First-principles data

formula	symmetry	case	lab value	method	remark	net magnetic moment μ [μ_B/atom]
UAs<sub>2</sub>(010) surface	No. 62	t<sub>film</sub> = 7.6 Å	-	DFT (LDA)	-	0.67
ScMn<sub>2</sub>Al<sub>5</sub>	No. 139	-	-	hybrid DFT (HSE06)	-	0.86
Rh3Co3Al2	Pm	-	-	DFT (r2SCAN)	doubtful: the cell isn't fully relaxed	0.81
Co<sub>2</sub>PdNi<sub>4</sub>(11-20) surface	No. 160	t<sub>film</sub> = 6.3 Å	-	DFT (PBEsol)	-	0.97
ScTi<sub>4</sub>In<sub>5</sub>	No. 123	-	-	DFT (PBEsol)	doubtful	0.05
MnPt<sub>5</sub>Ni<sub>6</sub>	No. 65	-	-	DFT (r2SCAN)	-	0.88
Cu5O8	F-43m	-	-	WC	-	0.35
Fe2CoNi4	R3m	(11-20) surface, 3.7 Å film	-	DFT (r2SCAN)	-	1.60
L10 NiFe	P4/mmm	-	Fe0.5Ni0.5 (alloy, Fm-3m): saturation moment per atom = 1.56 μB (single crystal, 300 K, disordered, volume magnetization)	DFT (PBEsol)	-	1.58
FrK<sub>2</sub>CrO<sub>4</sub>(100) surface	No. 121	t<sub>film</sub> = 6.4 Å	-	DFT (PBEsol)	-	0.12
tetragonal Heusler FeRh<sub>2</sub>Sn(100) surface	-	t<sub>film</sub> = 6.1 Å	-	hybrid DFT (HSE06)	-	1.04
CuPdCo8Ni	Cm	-	-	hybrid DFT (HSE06)	doubtful: it relaxed to a cell whose proportions differ from the given one's by over 8%	1.57